Simulation summary

## AcBr2I(001) surface in #63, 9.5 Å thick film
r²SCAN+SOC results
remark: doubtful: it includes the strain energy of another functional's geometry
surface energy σ: 0.16 J m-2